* reaction NiCl2* + SiH3* → NiCl* + SiH3Cl* on Ni/Si-terminated NiSi(010) (axes b < a < c): harmonic transition-state theory on optB88-vdW//rev-vdW-DF2 (remark: the same calculation in rev-vdW-DF2 missed its lab check on barriers) log10 of the backward rate constant in s⁻¹ (300 °C, per site at unit coverages) 8.7
* the reaction Al(CH3CH(CH2)CH3)2(EtCp)* → Al(CH3CH(CH2)CH3)(EtCp)* + CH3CH(CH2)CH3* on Al-terminated NiAl(100): harmonic transition-state theory on RPBE//rev-vdW-DF2 (remark: an adsorbate's ring lies on the surface, and has nearly left its metal; no saddle was found on the path) log10 of the backward rate constant in s⁻¹ (300 °C, per site at unit coverages) 4.5
* reaction SiH3CH3* → CH3* + SiH3* on Si-terminated PtSi(011) (axes b < a < c) precovered with 17.7 Pt per nm², 1.58 nm² of surface per periodic cell: harmonic transition-state theory on r2SCAN+rVV10//rev-vdW-DF2 (remark: the same calculation in rev-vdW-DF2 missed its lab check on clean surfaces' barriers; a bond is so stretched that an adsorbate may be little more than its pieces; only an estimate, as no saddle converged) log10 of the backward rate constant in s⁻¹ (300 °C, per site at unit coverages) -5.0
* CO(a) → C(a) + O(a) over the Al/Co-terminated CoAl(110) facet: harmonic transition-state theory on RPBE//rev-vdW-DF2 log10 of the backward rate constant in s⁻¹ (300 °C, per site at unit coverages) 0.2
* reaction Ru(chd)(CO)2* → Ru(chd)(CO)* + CO* on Ru(10-15), chd: 1,3-cyclohexadiene: harmonic transition-state theory on rev-vdW-DF2 (remark: this method missed its lab check on barriers; an adsorbate's ring lies on the surface, and has nearly left its metal) log10 of the backward rate constant in s⁻¹ (300 °C, per site at unit coverages) 10.8
* SiH2Br2* ⟶ SiHBr2* + H* on the Si-terminated ZrSi2(021) surface (c < a < b): harmonic transition-state theory on RPBE//rev-vdW-DF2 log10 of the backward rate constant in s⁻¹ (300 °C, per site at unit coverages) 2.0, log10 of the reaction probability per collision from the gas (300 °C) -7.6
* reaction TiCpCl3* + SiCl3* → TiCpCl2* + SiCl4* on Si-terminated C49-TiSi2(021) (axes a < c < b): harmonic transition-state theory on RPBE//rev-vdW-DF2 (remark: the surface itself rearranges; a lower path, on which other bonds change too, may exist) log10 of the backward rate constant in s⁻¹ (300 °C, per site at unit coverages) -8.0
* surface reaction CoH(PF3)4(ads) → Co(PF3)4(ads) + H(ads) on Co/Si-terminated CoSi(100) initially covered with 5.1 P adatoms per nm², 1.56 nm² of surface per periodic cell: harmonic transition-state theory on rev-vdW-DF2 (remark: this method missed its lab check on clean surfaces' barriers; the surface itself rearranges) log10 of the backward rate constant in s⁻¹ (300 °C, per site at unit coverages) 9.5
* dissociation of AlH(CH3)2* into Al(CH3)2* and H* on the Al-terminated θ-CuAl2(001) surface precovered with 6.8 I atoms/nm², 1.46 nm² of surface per periodic cell: harmonic transition-state theory on rev-vdW-DF2 (remark: this method missed its lab check on clean surfaces' barriers; the surface itself rearranges; the layer rearranges into a higher form than its reference, and a lower one may exist) log10 of the backward rate constant in s⁻¹ (300 °C, per site at unit coverages) 3.5
* reaction Ir(MeCp)(cod)* + O* → Ir(cyclo[CH2CH2CHCHCH2CHCHCH])(MeCp)* + OH* on Ir(100), cod: 1,5-cyclooctadiene: harmonic transition-state theory on RPBE//rev-vdW-DF2 (remark: an adsorbate's ring lies on the surface, and has nearly left its metal; close to its periodic image, so may depend on the cell's size) log10 of the backward rate constant in s⁻¹ (300 °C, per site at unit coverages) -10.3
* reaction Si3H8* → SiH3SiHSiH3* + H* on Si-terminated MnP-type RhSi(011) (axes b < a < c) precovered with 4.4 CH2CHCH2 per nm², 1.58 nm² of surface per periodic cell: harmonic transition-state theory on r2SCAN+rVV10//rev-vdW-DF2 (remark: the same calculation in rev-vdW-DF2 missed its lab check on clean surfaces' barriers; the layer rearranges into a higher form than its reference, and a lower one may exist; a pose with a barely broken bond is lower; an adsorbed state may be short-lived; the saddle has no imaginary mode on a rigid slab; the barrier may be too low, as DFT didn't follow the whole path) log10 of the backward rate constant in s⁻¹ (300 °C, per site at unit coverages) -3.2
* surface reaction of adsorbed NH3 with adsorbed O, giving adsorbed NH2 and OH, on the mixed Sc/Si-terminated (010) face of ScSi with axes ordered c < a < b: harmonic transition-state theory on rev-vdW-DF2 (remark: this method missed its lab check on barriers) log10 of the backward rate constant in s⁻¹ (300 °C, per site at unit coverages) 5.1
* surface step Al(C2H5)2* + ZrCl4* → Al(C2H5)2Cl* + ZrCl3* at the Al-terminated (110) facet of D0_23-type ZrAl3: harmonic transition-state theory on optB88-vdW//rev-vdW-DF2 (remark: the same calculation in rev-vdW-DF2 missed its lab check on barriers; a reactant or product has no intact minimum) log10 of the backward rate constant in s⁻¹ (300 °C, per site at unit coverages) 11.1
* the reaction Pt(cyclo[CCHCHCHCH])(CH3)3* → Pt(CH3)3* + cyclo[CCHCHCHCH]* on Pt(111): harmonic transition-state theory on RPBE//rev-vdW-DF2 (remark: the saddle has no imaginary mode on a rigid slab) log10 of the backward rate constant in s⁻¹ (300 °C, per site at unit coverages) 9.7
* F loss from SiFI3* to give SiI3* and F* on the Si-terminated (10-11) facet of hexagonal-phase MoSi2: harmonic transition-state theory on optB88-vdW//rev-vdW-DF2 (remark: the same calculation in rev-vdW-DF2 missed its lab check on barriers; the surface itself rearranges; an adsorbate has partly split) log10 of the backward rate constant in s⁻¹ (300 °C, per site at unit coverages) -3.5
* surface reaction SiH2I2_ad → SiHI2_ad + H_ad on Si-terminated WSi2(112) (tetragonal phase) in the presence of 5.6 coadsorbed I per nm², 1.24 nm² of surface per periodic cell: harmonic transition-state theory on r2SCAN+rVV10//rev-vdW-DF2 (remark: the same calculation in rev-vdW-DF2 missed its lab check on clean surfaces' barriers; the surface itself rearranges; the layer rearranges into a higher form than its reference, and a lower one may exist; the layer has a lower arrangement that the search missed; the barrier may be too high, as the path starts above the reactants' lowest state; may include a further rebuilding of the surface; a lower path, on which other bonds change too, may exist) log10 of the backward rate constant in s⁻¹ (300 °C, per site at unit coverages) -7.1
* decomposition of surface-bound Mo(cyclo-CCHCHCHCH)(CO)2(NO) to adsorbed Mo(CO)2(NO) and adsorbed cyclo-CCHCHCHCH on molybdenum (110): harmonic transition-state theory on r2SCAN+rVV10//rev-vdW-DF2 (remark: the same calculation in rev-vdW-DF2 missed its lab check on barriers; the barrier may be far too high, as the path may not begin at the reactant's lowest pose) log10 of the backward rate constant in s⁻¹ (300 °C, per site at unit coverages) 0.7
* the reaction SiH3SiH2* → SiH3* + SiH2* on Ru/Si-terminated CsCl-type RuSi(110) precovered with 8.2 Si per nm², 0.97 nm² cell: harmonic transition-state theory on r2SCAN+rVV10//rev-vdW-DF2 (remark: the same calculation in rev-vdW-DF2 missed its lab check on clean surfaces' barriers; a pose with a barely broken bond is lower; an adsorbed state may be short-lived) log10 of the backward rate constant in s⁻¹ (300 °C, per site at unit coverages) 0.4